Computed values

Crystal  Case  Theory  Remark  W 4f7/2 binding energy (referenced to the Fermi level, calibrated to one measured line) [eV]  W 4f7/2 core-level shift with respect to the substrate line [eV]
bare W(110)  surface W atom (bonded to 10 W, and to Si of the adsorbate; level with the adsorbate-free surface's top heavy atom) beside the adsorbed product of the step SiCl4 → SiCl3* + Cl*, coverage 0.88 per nm²  RPBE ΔSCF on r2SCAN+rVV10 geometries  its lab check passed, but had no case like this; the product may have lower forms  30.90  -0.49